DFT results

| Crystal | Space group | Case | Functional | Result |
|---|---|---|---|---|
| rhombohedral CoIrNi2Sc4 | R-3m | - | MACE-MPA-0 (machine-learned potential) | elastic constant C44 53.91 GPa; Poisson's ratio (Hill average) 0.322; longitudinal speed of sound in a polycrystal 5.242 km/s; transverse speed of sound in a polycrystal 2.684 km/s; elastic Debye temperature 355.0 K |
| Ge5Te6 | R-3m | +2% biaxial strain in the (0001) plane | r2SCAN+rVV10 | volume 27 Å³ per atom |